Li2PdI6 (P-31m), sheet, 2 layers by rVV10 => E<sub>vac</sub> − E<sub>CBM</sub> 5.6 eV
Pb2CdSSe2 (Imm2), (010) surface, 8.9 Å film by HSE12s => E<sub>vac</sub> − E<sub>CBM</sub> 3.3 eV